At the PET-OMAD-S (machine-learned potential) level, AgGa3P2Se2 [P-4m2] shows a formation energy of -0.39 eV/atom.
At the MACE-MPA-0 (machine-learned potential) level, Sr2LuAsO6 [Fm-3m] shows a formation energy of -2.81 eV/atom.
According to DFT-HSE06, CuPt-ordered GaAs$_{0.5}$Sb$_{0.5}$ (remark: doubtful: it includes the strain energy of another functional's geometry) has a formation energy of -0.32 eV/atom.
According to DFT-r2SCAN, Li$_{2}$CrInO$_{4}$ [C2/m, #12] has a formation energy of -2.09 eV/atom.
According to DFT-r2SCAN, Mg3Zn2O5 [C2/m] has a formation energy of -2.40 eV/atom.
According to DFT (LDA), TiNb$_{2}$Si$_{2}$C$_{5}$ [P3m1, #156] has a formation energy of -0.01 eV/atom.
At the MS-B86bl level, Hf$_{4}$AlAsN$_{2}$ [P$\bar{6}$m2, #187] shows a formation energy of -1.13 eV/atom.
According to DFT (LDA), KCu3Se2 [P-3m1] has a formation energy of -0.35 eV/atom.